Computed values

Crystal, Space group, Case, Functional, Volume [Å³/atom]
GeSi2N4, Cc, +1% uniaxial strain parallel to [010], PBE, 10